Computed values

According to DLPNO-CCSD(T)/CBS//B3LYP-D4 plus ωB97M-V/SMD solvation with no outer waters, the aqueous-phase complex formation equilibrium [Co(H<sub>2</sub>O)<sub>6</sub>]³⁺ + NO<sub>3</sub>⁻ ⇄ [Co(NO<sub>3</sub>)(H<sub>2</sub>O)<sub>5</sub>]²⁺ + H<sub>2</sub>O (ligand, in any protonation state: nitrate) (remark: the same calculation in ωB97M-V/SMD missed its lab check; the method's mean absolute error on like measurements is 9.5 log units) has a log stability constant (log₁₀ K) at 25 °C of 7.8.